crystal; functional; distance to the nearest Mo atom (at the easiest hop's saddle) [Å]; height above the clean surface's outermost atom (at the easiest hop's saddle) [Å]; Bader charge (at the easiest hop's saddle) [e]; magnitude of its Hirshfeld spin moment (at the easiest hop's saddle) [μB]
Y adatom on Mo(110); r2SCAN+rVV10; 2.77; 2.32; 1.22; 0.00